monoclinic copper metaphosphate(100) surface in P2/c by the study of adsorption in HSE06+D4 (starting from r2SCAN+rVV10's structures) → adsorption energy E_ads of H2O calculated using HSE06 with the D4 dispersion correction -0.61 eV
monoclinic CuIn4Nb5O20(010) surface in P2/c by the study of adsorption in HSE06+D4 (starting from r2SCAN's structures) → adsorption energy E_ads of H2O calculated using HSE06 with the D4 dispersion correction -1.12 eV
monoclinic Rb3Ba10Cu2Nb15O50(001) surface in P2/m by the study of adsorption in HSE06+D4 (starting from r2SCAN's structures) → adsorption energy E_ads of H2O calculated using HSE06 with the D4 dispersion correction -0.69 eV
SbSeBr in P-3m1, (0001) surface by the study of adsorption in HSE06+D4 (starting from r2SCAN+D4's structures) → adsorption energy E_ads of H2O calculated using HSE06 with the D4 dispersion correction -0.14 eV